First-principles data

ThAlGeSi (Cmcm, no. 63); DFT-r2SCAN; total magnetic moment per atom: 0.00 μB/atom
MgCl2 (P42/nmc); r2SCAN+rVV10; total magnetic moment per atom: 0.00 μB/atom
Th2UPt7 (I4/mmm, no. 139); DFT-r2SCAN; total magnetic moment per atom: 0.00 μB/atom
Ra2Pt2SiP (P21, no. 4); DFT-r2SCAN; total magnetic moment per atom: 0.00 μB/atom
LaCuS2 (P21/c, no. 14); DFT-r2SCAN; total magnetic moment per atom: 0.00 μB/atom
K2Si4O9 (P-3, no. 147); DFT-r2SCAN; total magnetic moment per atom: 0.00 μB/atom
Nb2MoO6(SeO3)2 (C2, no. 5); HSE06+D3; total magnetic moment per atom: 0.00 μB/atom
NiCuSi (P63/mmc, no. 194); DFT-r2SCAN; total magnetic moment per atom: 0.00 μB/atom
Ir5Ga4Sn2 (P4/mmm, no. 123); DFT-r2SCAN; total magnetic moment per atom: 0.00 μB/atom
KNi2Cu2Sn2 (R-3m, no. 166); DFT-r2SCAN (remark: the magnetic order is undecided); total magnetic moment per atom: 0.05 μB/atom
GdHSe (P-6m2, no. 187); DFT-r2SCAN; total magnetic moment per atom: 0.00 μB/atom
TlPd2Se3 (P-3m1, no. 164); r2SCAN+rVV10; total magnetic moment per atom: 0.00 μB/atom
Ru2B3 (P63/mmc, no. 194); DFT-r2SCAN; total magnetic moment per atom: 0.00 μB/atom
YRhP (P-62m); DFT-PBE; total magnetic moment per atom: 0.00 μB/atom
NiS (F-43m, no. 216); DFT-PBE; total magnetic moment per atom: 0.00 μB/atom
LaYAl2O6 (Imm2, no. 44); DFT-r2SCAN; total magnetic moment per atom: 0.00 μB/atom